DFT results

Formula & Symmetry & System & Functional & Remark & Result \\
\hline
4H-silicon carbide & P6$_{3}$mc, no. 186 & F interstitial ($\mathrm{F_{i}}$), 4H polytype, charge +1, no free-carrier scattering, 1e20 defects/cm³, averaged over directions & HSE06 (partly with r2SCAN force constants) + T-matrix and Boltzmann transport & the same calculation in r2SCAN missed its lab check on dopants that give free carriers; the defect's scattering is probably a little low; rough, as an atom is too loosely held to be harmonic & relative reduction in κ$_{ph}$ (300 K) 43 %; defect contribution to the thermal resistivity at 300 K 1.6 m K/kW \\
Zn6/Mo(110) & - & lowest form found, unreacted with the surface & r2SCAN+rVV10 & this method missed its lab check & island binding energy per atom with respect to well-separated adatoms (> 0 if bound) 0.26 eV; energy required to detach a single atom from the cluster onto the bare surface as an isolated adatom 0.36 eV; excess energy per atom relative to the bulk metal -0.49 eV; E$_{b}$ = (E$_{slab}$ + n E$_{atom}$ − E$_{cluster}$/slab)/n 2.17 eV; fragmentation energy into adsorbed clusters of 4 and 2 atoms 0.54 eV; fragmentation energy into adsorbed clusters of 3 and 3 atoms 0.55 eV \\